DFT results

r2SCAN on HSE06 geometries predicts that the Mo_In–Ga_In complex in bixbyite In2O3 (space group Ia-3, cubic) (charge +1, spin 1, on the In site with 6 O at a mean 2.18 Å and the In site with 6 O at a mean 2.19 Å, about C1 symmetry, nucleus: In with 6 O at 2.13 to 2.27 Å, 3.33 Å from the atom with the most spin) has an e²Qq/h of ¹¹⁵In of -114 MHz and a local spin population from Voronoi analysis of 0.008 electrons.